We ran r2SCAN meta-GGA on a (110)-oriented surface of cubic boron nitride (BN) (space group No. 216) (19.1 Å slab model cleaved across an interlayer gap of 1.28 Å, relaxed with (1×1) periodicity, each face ending in B and N, N atom 1.24 Å deeper than the atom nearest the vacuum) and found that its outward displacement from the ideal bulk position is 0.03 angstrom, its magnitude of the lateral shift from the unrelaxed bulk position is 0.02 angstrom, its net Bader charge is -2.26 e and its minimum N-B distance is 1.51 angstrom.
When a free-standing 0.64 nm thick (110) film of IrAl (space group Pm-3m) (3 atomic layers, with 7.9 Cl atoms/nm² adsorbed in an ordered layer on the top face) is calculated with r2SCAN meta-GGA (remark: not checked against measurements; the adsorbed atoms are so close that they probably repel and overlap), the energy of adsorption per chlorine atom from 1/2 Cl$_2$, negative when bound, neglecting zero-point vibrations is -1.77 eV.
We ran ωB97M(2) with measured sublimation enthalpies and rev-vdW-DF2's formation energy of the solid on the reaction RuCl2(CO)3(g) + 4 Al(CH3)3(g) → RuAl2(s) + 2 Al(CH3)2Cl(g) + 3 CO(g) + 8 CH3(g), per RuCl2(CO)3 consumed (remark: the same calculation in ωB97M-V missed its lab check) and found that its reaction enthalpy at 298 K is 10.90 eV.
When the etch step (*Si)3Si• + CH2F2(g) → (*Si)3SiF + CH2F(g) (the dangling bond taking F from CH2F2) on Si(111), with one H on each top Si atom (1.15 nm² cell) is calculated with r2SCAN+rVV10 (remark: not checked against measurements), the adsorption energy E$_{ads}$ before reaction (negative = exothermic) is -0.17 eV, the energy of the separated products relative to the separated reactants is -0.67 eV, the ΔE (separated reactants → adsorbed products) is -0.81 eV and the energy required to desorb the volatile reaction product is 0.14 eV.
When the reaction O-SiH2(NHtBu)* + H2O → O-SiH2(OH)* + tBuNH2 (co-reactant's ligand exchange; following O-H* + SiH2(NHtBu)2 → O-SiH2(NHtBu)* + tBuNH2; the grafted Si is bonded to one O of the surface) on OH-covered a-SiO$_2$ with 4.1 OH nm⁻² (1.45 nm² surface cell) is calculated with r2SCAN+rVV10 (remark: one patch of a glass that a learned potential made), the R(Si-O) in the transition-state geometry, new bond is 2.87 angstrom, the R(H-O) in the transition-state geometry, new bond is 1.91 angstrom, the R(H-N) in the transition-state geometry, new bond is 1.33 angstrom, the transition-state interatomic distance of the O–H bond broken in the reaction, smaller of two values is 0.97 angstrom, the TS bond length of the longer of the two O–H bonds that are cleaved is 1.18 angstrom and the TS bond length of the Si–N bond that is cleaved is 1.79 angstrom.
We ran r2SCAN meta-GGA on a single O atom inserted into amorphous W$_4$N (not ZPE-corrected, lowest-energy site of one cell, surrounding W atoms at 2.01, 2.02, 2.07 and 2.10 Å) (remark: not checked against measurements; a learned potential made the glass) and found that its solution energy per atom at the most stable site relative to triplet O$_2$ gas is -2.43 eV.
When HfMoSi (space group Pnma) (r2SCAN structure, axes b < a < c) is calculated with r2SCAN with spin–orbit coupling + Boltzmann transport with a constant mean free path (remark: the same calculation in r2SCAN missed its lab check), the n$_H$(295 K) from the magnitude of the mean Hall coefficient is 6.49 ×10²² cm⁻³ and the Hall mobility per nm of mean free path at 295 K is 0.408 cm2/V·s.
When lanthanum at the hafnium position (LaHf) in m-hafnium(IV) oxide (charge 0, spin 1/2, about C1 symmetry, nucleus: Hf with 7 O at 2.02 to 2.29 Å, 3.89 Å from the atom with the most spin) is calculated with r2SCAN on HSE06 geometries (remark: the isotropic part lacks core polarization), the isotropic component of the ¹⁷⁷Hf hyperfine tensor is 1.05 MHz and the dipolar ¹⁷⁷Hf hyperfine coupling constant T (A∥ = a$_{iso}$ + 2T) is 3.18 MHz.
When Si-substituted anatase TiO$_2$ (1 Si on Ti sites per 8 formula units) (P$\bar{4}$2m, stress-free) is calculated with r2SCAN+rVV10 (remark: not checked against measurements), the smallest lattice constant is 3.731 angstrom, the second-longest unit-cell edge is 3.731 angstrom, the lattice constant along the longest crystallographic axis is 9.452 angstrom, the formula unit volume V$_{fu}$ is 32.90 Å3 and the largest atomic shift from an ideal position is 0.19 angstrom.
We ran r2SCAN-D4//ωB97X-D3(BJ) on the dissociative (e,2e) reaction of gas-phase LuI$_2$ leading to neutral LuI and the I⁺ ion (remark: not checked against measurements; includes a large, rough spin-orbit shift) and found that its minimum energy thermochemically required for the reaction at 0 K is 13.86 eV.
We ran CCSD(T)//ωB97X-D3(BJ) on the gas-phase dissociative ionization e⁻ + InMe2(OiPr) → InMe2 + OiPr⁺ (rearranged) + 2 e⁻ (remark: not checked against measurements) and found that its minimum energy thermochemically required for the reaction at 0 K is 9.27 eV.
When the reaction H2(g) + F* → H* + HF(g) (exchange with a surface group; the two bonds swap partners) at a surface Ge atom on Ge(111) surface with F termination (1.25 nm² surface cell) is calculated with HSE06-D3(BJ)//r2SCAN+rVV10 (remark: not checked against measurements), the E$_{ads}$ before reaction (negative = bound) is -0.05 eV and the overall reaction energy, from separated reactants to separated products is -0.06 eV.
When the aqueous cleavage of the Si-O bond of Si(OH)2-O in the ring Si(OH)2O(SiH2O) (a cluster model of strained SiO2) by HF2⁻ (3 further explicit waters, etchant at 1 mol/L, associative path) is calculated with PBE0-D3(BJ)/SMD//B3LYP-D4 (remark: this method missed its lab check), the reactant-complex free energy at 25 °C, referenced to the free reactants is 3.9 kJ/mol, the Gibbs energy of activation for TS1 measured from the separated reactants (Si-F formation and H transfer, 25 °C) is 21.7 kJ/mol, the ΔG$_{IM}$ relative to the sum of the isolated reactants (adduct intermediate, T = 25 °C) is -30.7 kJ/mol, the ΔG‡ of the second TS (Si–O scission with H transfer, 25 °C) measured from the separated reactants is -29.4 kJ/mol and the product-complex free energy at 25 °C, referenced to the free reactants is -101.8 kJ/mol.
When an intermediate of the gas-phase oxidative addition MoCp(CO)(NO) + H2 → MoH2Cp(CO)(NO) (in the singlet state, with the new bonds and those yet to be cleaved) is calculated with ωB97X-D3(BJ), the interatomic distance for the H–H bond that undergoes cleavage is 0.91 angstrom, the Mayer bond order of the breaking H–H bond is 0.54, the Mo–H distance for the shorter bond formed in the reaction is 1.78 angstrom, the bond order from Mayer analysis of the shorter Mo–H bond formed on going from reactants to products is 0.43, the Mo-H distance, longer of the reaction's new bonds is 1.80 angstrom and the molybdenum–hydrogen Mayer bond order for the longer bond formed during the reaction is 0.40.
We ran HSE06 on r2SCAN geometries on a Ga atom (with a share of the trapped electrons; neighbours O at 1.84, 1.88 and 1.91 Å; nearest metal In at 2.86 Å; 1.61 Å from the defect) at an O vacancy holding one H (charge -1; as H on metal; the missing O was bonded to 3 In; nearest metals Ga at 1.6 Å, In at 2.1 Å, In at 2.1 Å, In at 2.2 Å and In at 3.9 Å) in amorphous In-Ga-Zn oxide (In:Ga:Zn = 10:1:1) (remark: such values missed their lab check; a learned potential made the glass; it may ionize in a larger cell; metals trap two of the electrons, and in HSE06 such forms are almost never as stable as charge +1; the sign means little, as η is near 1) and found that its ⁷¹Ga NMR quadrupolar coupling parameter C_Q is -13.1 MHz and its quadrupolar asymmetry parameter η$_Q$ is 0.90.
When the gas-phase dissociative ionization e⁻ + GaMe(OSiH3) → Ga(OSiH3) + CH3⁺ + 2 e⁻ is calculated with ωB97M-V//ωB97X-D3(BJ) (remark: not checked against measurements), the minimum energy thermochemically required for the reaction at 0 K is 10.47 eV.
We ran r2SCAN+rVV10 on AlMe2Cl adsorbed on bare rutile TiO2(110) (0.87 intact molecules per nm²) (remark: not checked against measurements; depends on the slab's thickness) and found that its adsorption energy referenced to half a gas-phase [AlMe2Cl]2 molecule is -1.38 eV.
We ran HSE06 on r2SCAN+rVV10 geometries on layered hexagonal (held flat) Al0.75Sc0.25N with Zn on 12.5% of the cation sites and compensating vacancies on 4.17% of the N sites (stress-free, one quasi-random Al30Sc12Zn6N46 cell) (remark: not checked against measurements) and found that its valence-band maximum relative to that of the wurtzite phase, aligned at the anions is 0.78 eV and its conduction band minimum relative to that of the wurtzite phase, anion-aligned is -0.50 eV.
When the aqueous reaction of HF with Si(NH$_2$)$_3$–N(SiH$_3$)$_2$ (a molecular model of silicon nitride) to cleave the Si–N linkage (explicit solvation by 3 further H2O, 1 mol dm⁻³ etchant, by an associative mechanism) is calculated with ωB97M-V/SMD//B3LYP-D4 (remark: this method missed its lab check; in ωB97M-V/SMD it lies below a neighboring minimum, so is no barrier from that side), the Gibbs free energy at 25 °C of the fifth transition structure (breaking Si–N bond) referenced to the infinitely separated reactants is 7.0 kJ/mol.
We ran r2SCAN meta-GGA on Ru occupying an Al site at the coincidence-site-lattice Σ5 (310)[001] symmetric tilt boundary in θ-CuAl$_2$ (one solute per 0.91 nm² of boundary area) (remark: not checked against measurements) and found that its Rice-Wang change in work of separation per solute atom, solute left in its as-cleaved position (negative if embrittling) is 0.47 eV, its ΔW$_{sep}$ (solute at its as-cleaved surface site) is 0.08 J m-2 and its surface segregation energy from a substitutional site in bulk CuAl$_2$, solute left at its as-cleaved site (negative if bound) is -0.26 eV.
We ran ωB97X-D3(BJ) on gaseous PbO2 (name: lead dioxide) and found that its lead–oxygen distance (centre to ligand) is 1.861 angstrom and its angle O-Pb-O is 180 degrees.
We ran DLPNO-CCSD(T)/CBS//B3LYP-D4 plus ωB97M-V/SMD solvation on the reaction in water with NH$_3$ and Ti(OH)$_3$(OTi(OH)$_3$) as reactants and Ti(OH)$_3$(NH$_2$) and Ti(OH)$_4$ as products (1 molar in pure water, molecules treated as undissociated, explicit solvent omitted) (remark: checked against only a few measurements) and found that its Δ$_r$G(25 °C) is 6.1 kJ/mol.
When an In atom (neighbours O at 2.03, 2.07, 2.17, 2.18 and 2.23 Å; nearest metal Ga at 2.94 Å; 2.26 Å from the defect) at an O vacancy (charge +1; the missing O was bonded to 3 In and 1 Ga; nearest metals Ga at 1.8 Å, In at 2.3 Å, In at 2.5 Å, In at 2.7 Å and Ga at 3.3 Å) in amorphous InGaZnO4 of low density (5.53 g/cm³) is calculated with r2SCAN meta-GGA (remark: a learned potential made the glass; this form is never the stable one in HSE06), the s-like net spin within the atom's PAW radius is 0.000 electrons, the on-site p spin magnetisation within the PAW radius is 0.002 electrons and the d-orbital spin population in the atom's PAW sphere is 0.004 electrons.
We ran PBEsol (partly with r2SCAN force constants) + T-matrix and Boltzmann transport on iodine at the carbon position (IC) in 4H-carborundum (4H structure, h site of the C sublattice, defect charge +3, scattering by free carriers omitted, mean over directions) (remark: the same calculation in r2SCAN missed its lab check on dopants that give free carriers; the defect's scattering is probably a little low; rough, as it's largely extrapolated to long waves; from a small supercell, whose images affect the defect strongly) and found that its κ$_{lat}$(300 K) at a defect concentration of 1×10²¹ cm⁻³ is 40.9 W m-1 K-1.
We ran rev-vdW-DF2 on Ti(HN(CH3)2)(N(CH3)2)N adsorbed on N/Ti-terminated TiN(100) and found that its net charge of the adsorbed species by Bader analysis is -0.16 e, its work function change upon adsorption at one adsorbate per 1.07 nm² is -0.67 eV and its largest harmonic frequency of the adsorbed species is 3158 cm-1.
When polar orthorhombic (Pca21) ZrO2 with uncompensated vacancies on 1.56% of the O sites (stress-free, Zr32O63 cell, uniform polarization reversal with the polar and spacer layers swapping roles) is calculated with r2SCAN meta-GGA (remark: not checked against measurements), the energy barrier to polarisation reversal, ΔE$_b$ is 40.0 meV per formula unit, the energy of the switched state relative to the initial state, with the dopant sites unchanged is 7.9 meV per formula unit and the half of the polarisation reversal 2P_s along the c-axis is 52.4 μC/cm².
When the gas-phase dissociative electron attachment e⁻ + Ge(vinyl)2 → Ge(vinyl)⁻ + C2H3 is calculated with CCSD(T)//ωB97X-D3(BJ) (remark: not checked against measurements), the minimum energy thermochemically required for the reaction at 0 K is 2.16 eV.
When the reactant complex of the gas-phase oxidative addition Ir(EtCp) + CH3OH → IrH(CH3O)(EtCp) (triplet) is calculated with r2SCAN-D4//ωB97X-D3(BJ) (remark: not checked against measurements; strong spin-orbit coupling is left out), the ΔH_298 with respect to the isolated reactants is -102.6 kJ/mol.
We ran scalar-relativistic r2SCAN on an isolated pair of neutral Na and Rh atoms (lowest electronic state found) and found that its energy separation of the two lowest-lying electronic configurations found at an internuclear distance of 0.7 Å is 0.59 eV, its energy separation of the two lowest-lying electronic configurations found at an internuclear distance of 0.8 Å is 0.92 eV, its energy separation of the two lowest-lying electronic configurations found at an internuclear distance of 1.5 Å is 0.54 eV, its energy separation of the two lowest-lying electronic configurations found at an internuclear distance of 1.6 Å is 0.01 eV, its energy separation of the two lowest-lying electronic configurations found at an internuclear distance of 1.8 Å is 0.37 eV and its energy separation of the two lowest-lying electronic configurations found at an internuclear distance of 2 Å is 0.31 eV.
When the reaction O-H* + Ru(EtCp)2 → O-Ru(EtCp)* + EtCpH (Ru(EtCp)2 = bis(ethylcyclopentadienyl)ruthenium) on wurtzite CoO(0001) with 5.7 bridging OH per nm² (a model of cobalt's native oxide) (1.40 nm² cell) is calculated with r2SCAN+rVV10, the length of the new Ru-O bond in the product is 2.17 angstrom.
When an In atom (bonded to 5 O at 2.09 to 2.25 Å) in non-crystalline In–Ga–Zn oxide with [In]:[Ga]:[Zn] = 4:2:3 (quenched, defect-free, sample ID 6) is calculated with r2SCAN meta-GGA (remark: such values missed their lab check, which had only other elements; a learned potential made the glass), the ¹¹⁵In nuclear quadrupole coupling constant (C_Q) is -170 MHz and the quadrupolar asymmetry parameter η$_Q$ is 0.62.
We ran ωB97M-V//ωB97X-D3(BJ) on the gas-phase dissociation SeCl(OMe)⁻ → SeCl + OCH3⁻ (remark: not checked against measurements) and found that its dissociation energy D_0 is 2.48 eV.